{"compound": "ZrCa6O8", "space_group": "Fm-3m, #225", "method": "r²SCAN0", "computed VBM–CBM gap [eV]": 6.91}